DFT results

cubic Cu3Ir (Pm-3m) by r²SCAN (remark: doubtful) → enthalpy of mixing ΔH_mix with respect to pure Fm-3m iridium and Fm-3m copper 100.1 meV per atom